Within r2SCAN, an In atom (bonded to 6 O; to 5 O without the defect; 2.92 Å from the defect) at interstitial H (charge -1; as a hydroxyl; nearest metals Ga at 2.4 Å, Ga at 2.5 Å, In at 2.6 Å, Ga at 2.7 Å and In at 2.9 Å) in amorphous 1:4:1 indium-gallium-zinc oxide (remark: such values missed their lab check, which had only other elements; a learned potential made the glass; metals trap two of the electrons, and in HSE06 such forms are almost never as stable as charge +1; includes a lasting rearrangement of the glass) is found to have a ¹¹⁵In NMR quadrupolar coupling parameter C_Q of 190 MHz and an electric field gradient asymmetry parameter of 0.79.